Computed values

| Formula | Symmetry | Case | Functional | Remark | Result |
|---|---|---|---|---|---|
| Nb2N | P-31m | dissolved Co, rich limits set by the pure elements or spontaneous vacancies, ignoring other compounds | PBEsol on r²SCAN geometries | the same calculation in r2SCAN missed its lab check; this route is in doubt | equilibrium activation energy of diffusion by Nb vacancies, from its most stable site (Nb-rich) 5.51 eV; equilibrium activation energy of diffusion by Nb vacancies, from its most stable site (N-rich) 3.90 eV |
| tetragonal Nb₄N₃ | I4/mmm, #139 | Cu in solid solution, rich limits set by the pure elements or spontaneous vacancies, ignoring other compounds | RPBE on r²SCAN geometries | the same calculation in r2SCAN missed its lab check | equilibrium activation energy of diffusion by Nb vacancies, from its most stable site (Nb-rich) 4.45 eV; equilibrium activation energy of diffusion by Nb vacancies, from its most stable site (N-rich) 3.07 eV |
| hexagonal NbN | P6̄m2, #187 | Cu in solid solution, rich limits set by the pure elements or spontaneous vacancies, ignoring other compounds | r²SCAN | this method missed its lab check | equilibrium activation energy of diffusion by Nb vacancies, from its most stable site (Nb-rich) 5.47 eV; equilibrium activation energy of diffusion by N vacancies, from its most stable site (Nb-rich) 5.80 eV; equilibrium activation energy of diffusion by Nb vacancies, from its most stable site (N-rich) 2.81 eV; equilibrium activation energy of diffusion by N vacancies, from its most stable site (N-rich) 13.77 eV |